Calculated properties

Task: estimate the HSE result for Sc$_2$Se (P$\bar{3}$m1).
Answer: DOS near E$_F$ (about ±0.4 eV) 0.859 states/eV per atom

Q: What does HSE12 give for Ti$_2$ZrHfN$_4$ (R$\bar{3}$m)?
A: The DOS near E$_F$ (about ±0.4 eV) is 0.296 states/eV per atom.

Q: What does HSE give for the neutral silicon vacancy (next to 1 Ge, 1 Si and 2 Sn) in Sn$_3$Ge$_3$Si (Cm) (42 atoms per supercell) (remark: doubtful: a label or description may not fit the structure that was computed)?
A: The DOS near E$_F$ (about ±0.4 eV) is 0.154 states/eV per atom.

Q: What does GGA-PBEsol give for indium incorporated on the tin sublattice (site 2 of 3) in Sn$_4$TiPd$_3$La$_2$ (C222) (substitution level 1/12)?
A: The DOS near E$_F$ (about ±0.4 eV) is 0.582 states/eV per atom.

Q: What does optB88-vdW give for TaW3S7Se (Cm)?
A: The DOS near E$_F$ (about ±0.4 eV) is 0.273 states/eV per atom.

Task: estimate the optB88-vdW result for GaZnTiZr (I$\bar{4}$m2).
Answer: DOS near E$_F$ (about ±0.4 eV) 0.782 states/eV per atom

Task: estimate the HSE result for Hf2Au8Zn (C2/m).
Answer: DOS near E$_F$ (about ±0.4 eV) 0.248 states/eV per atom

Q: What does r²SCAN give for silver incorporated on the iron sublattice in Heusler Co$_2$FeGe (substitution level 1/8)?
A: The DOS near E$_F$ (about ±0.4 eV) is 0.287 states/eV per atom, the net spin magnetization integrated over the cell is 41.02 μB and the maximum local spin moment is 3.086 μB.

Task: estimate the r²SCAN result for MoNbAs$_4$ (P2/m).
Answer: DOS near E$_F$ (about ±0.4 eV) 0.337 states/eV per atom

Task: estimate the r²SCAN result for Pd$_2$LaMg$_{10}$ (P$\bar{1}$).
Answer: DOS near E$_F$ (about ±0.4 eV) 0.489 states/eV per atom

Q: What does r2SCAN+SOC give for zinc incorporated on the copper sublattice in Al$_6$CuNi$_3$ (P3m1) (substitution level 1/4)?
A: The DOS near E$_F$ (about ±0.4 eV) is 0.208 states/eV per atom.

Task: estimate the GGA-PBEsol result for iridium incorporated on the ruthenium sublattice in Al$_4$Ni$_3$Ru (Cmmm) (substitution level 1/4).
Answer: DOS near E$_F$ (about ±0.4 eV) 0.457 states/eV per atom

Task: estimate the HSEsol result for Ni$_5$AgTe$_8$ (I$\bar{4}$m2).
Answer: DOS near E$_F$ (about ±0.4 eV) 0.499 states/eV per atom

Q: What does r²SCAN give for TlLi$_2$ (Cmcm)?
A: The DOS near E$_F$ (about ±0.4 eV) is 0.279 states/eV per atom.

Task: estimate the HSE result for the neutral gallium vacancy in GaIrZr$_4$ (P4/mcc) (24 atoms per supercell).
Answer: DOS near E$_F$ (about ±0.4 eV) 0.945 states/eV per atom

Task: estimate the r2SCAN+SOC result for a neutral phosphorus-on-rhodium antisite defect (site 2 of 2) in Rh$_2$LaP$_2$ (P3$_2$21) (30 atoms per supercell).
Answer: DOS near E$_F$ (about ±0.4 eV) 0.497 states/eV per atom

Task: estimate the GGA-PBEsol result for Ti substituting for Sc (next to 1 Co, 4 Rh, 6 Sc and 3 Zn) in Sc4Rh2CoZn (R-3m) (1 in 16).
Answer: DOS near E$_F$ (about ±0.4 eV) 0.566 states/eV per atom

Q: What does rev-vdW-DF2 give for a neutral niobium-on-tungsten antisite defect in WNb$_2$Si$_6$ (C222) (36 atoms per supercell)?
A: The DOS near E$_F$ (about ±0.4 eV) is 0.306 states/eV per atom.

Task: estimate the optPBE-vdW result for zirconium incorporated on the hafnium sublattice (site 1 of 2) in Pd$_{12}$Hf$_3$Ca (P4/mmm) (substitution level 1/6).
Answer: DOS near E$_F$ (about ±0.4 eV) 0.275 states/eV per atom

Task: estimate the LDA result for the neutral fluorine vacancy (next to 1 In) in NiInAg$_2$F$_8$ (P2/m) (24 atoms per supercell).
Answer: DOS near E$_F$ (about ±0.4 eV) 0.505 states/eV per atom, net spin magnetization integrated over the cell 0.000 μB and maximum local spin moment 0.000 μB

Q: What does r²SCAN give for a neutral palladium-on-gallium antisite defect (5-fold site) in Ga$_3$Pd$_4$Y$_2$Ge (P$\bar{4}$m2) (30 atoms per supercell)?
A: The DOS near E$_F$ (about ±0.4 eV) is 0.483 states/eV per atom.

Task: estimate the GGA-PBEsol result for silicon incorporated on the tin sublattice (5-fold site) in Sn$_3$AuPd$_4$Ba$_2$ (P$\bar{4}$m2) (Si doping level: 16.7%).
Answer: DOS near E$_F$ (about ±0.4 eV) 0.525 states/eV per atom

Task: estimate the r²SCAN result for lanthanum incorporated on the yttrium sublattice in InPd$_4$Sc$_2$Y (R$\bar{3}$m) (substitution level 1/4).
Answer: DOS near E$_F$ (about ±0.4 eV) 0.568 states/eV per atom

Q: What does HSEsol give for ZrPd6Sb (P4/mmm)?
A: The DOS near E$_F$ (about ±0.4 eV) is 0.334 states/eV per atom.